formula & case & theory & remark & highest harmonic vibrational frequency of the defect atoms (host fixed) [cm⁻¹] & Bader charge on that N atom [e] \\
\hline
substitutional nitrogen impurity (N_O) in low-density (5.53 g cm⁻³) amorphous InGaZnO4 & charge -1, as a nitride ion, with N bonded to Ga at 1.95 Å, Zn at 1.95 Å, Zn at 1.96 Å, In at 2.14 Å & DFT (r2SCAN) & a learned potential made the glass & 671 & -1.53 \\